formula; symmetry; system; theory; remark; result
NbNiSi4; R-3m; -; PET-OMat-S (machine-learned potential); -; average volume per atom 15.0 Å³ per atom
Cl4PdRb2; #123; lattice parameters set to Cs2PdCl4 values; HSE06@PBE; -; theoretical bandgap 3.30 eV
Zn3Zr; #221; -; DFT-LDA; -; average volume per atom 15.5 Å³ per atom
ordered In0.5Al1.5O3; #8; -; HSE06@PBE; -; theoretical minimum vertical band gap 4.265 eV
Mo2Si6Ti; #21; -; r²SCAN; doubtful: it includes the strain energy of another functional's geometry; heat of formation -0.46 eV atom⁻¹
HNaO4Se; #14; uniaxial strain ∥ [001]: +1.2%; r²SCAN; -; "ΔE vs. the undeformed cell 0.119 meV per atom; longitudinal stress in uniaxial tension (+) or compression (−) 0.420 GPa"
NbO4V; #65; -; HSE; -; magnetization M 0.33 Bohr magnetons per atom
ordered Sn0.5Ge0.5Bi2S4; #12; -; vdW-DF-C09; -; heat of formation -0.63 eV atom⁻¹
AlIn2N3; #187; -; PBE+D3(BJ); -; average volume per atom 18.1 Å³ per atom
IrNiRu2; #187; -; PET-OMat-S (machine-learned potential); -; "single-crystal elastic constant C44 102.9 GPa; polycrystalline Poisson's ratio ν (Hill average) 0.298; polycrystalline longitudinal sound velocity 5.640 km s⁻¹; polycrystalline transverse sound velocity 3.024 km s⁻¹; θD from elastic constants 423.4 K"
ordered Mg0.75Zn0.25O; #47; +2.25% [001]/[100] shear strain; r2SCAN+rVV10; -; theoretical bandgap 3.47 eV
AlCu2InO5; #194; -; r²SCAN; -; average volume per atom 11.2 Å³ per atom